First-principles data

According to DFT (r2SCAN), a dilute solid solution of gallium in CaRu2Ge2 in I4/mmm (remark: it replaces Ge; with a chemical potential of -1.0 eV for the replaced atom) has an impurity solution energy relative to its pure element of -0.37 eV.
At the r2SCAN with HSE06 band edges level, a vacancy on the fluorine sublattice in K5Y2Si4O13F in P21/m (at the chemical potential limit most favorable to the defect) (remark: further charges may be stable) shows an E_form (E_F at midgap) of 0.65 eV.
According to hybrid DFT (HSE06), the BiIn2IrO8 (010) surface in Cmmm (top layer 2 O, then BiIn2IrO4, from the bulk band edges) has an EA of 5.86 eV.
According to hybrid DFT (HSE06), the (011) surface of Cu4P3Se4 in P-1 (ending in Se over Cu, from the bulk band edges) has an EA of 3.66 eV.
According to r2SCAN+rVV10, Sb2F13 in P-1 has a total spin moment M_spin with spin–orbit coupling (SOC) of 1.00 μB per formula unit.
At the r2SCAN with HSE06 band edges level, lithium incorporated on the calcium sublattice in two-layer pseudowollastonite (calcium metasilicate) in C2/c (8f (0.09, 0.24, 0.5), growth conditions giving the lowest defect formation energy) (remark: further charges may be stable) shows an E_f(q = 0, E_F = E_VBM) of 2.01 eV and an E_f(q = -1, E_F = E_VBM) of 3.86 eV.
According to DFT (r2SCAN), the NbRhP (100) surface in Pnma (top layer Nb, then Rh) has an E_vac − E_F of 3.61 eV.
According to r2SCAN+rVV10, the Bi3ScS6 (21-34) surface in R-3 (top layer Bi2S3, then S) has a surface energy of 0.48 J/m^2.
According to r2SCAN with HSE06 band edges, In vacancy in CuAu-ordered InGaP2 in P-4m2 has a N_unpaired (q = +3) of 0.00, a N_unpaired (q = +1) of 0.00, a N_unpaired (q = -2) of 1 and a N_unpaired (q = -3) of 0.00.
At the r2SCAN+rVV10 level, LiBiP2S6 in P-1 shows a distance to the convex hull of 4 meV atom⁻¹, an atomisation energy per atom of 3.54 eV per atom, a theoretical density of 3.64 g/cc and a formation energy E_f calculated with spin–orbit coupling (SOC) of -0.536 eV per atom.
At the hybrid DFT (HSE06) level, the (0001) surface of Rb2Mo3O9(SeO3) in P63 (ending in Se over RbO3, from the bulk band edges) shows an ionization potential of 6.71 eV.
At the DFT (r2SCAN) level, the Cs3AlO3 (110) surface in P21/c (top layer Cs (out of CsO), then O, Cs (out of CsO), O, Cs, Al and 2 O, from the bulk band edges) shows an ionization potential of 2.21 eV.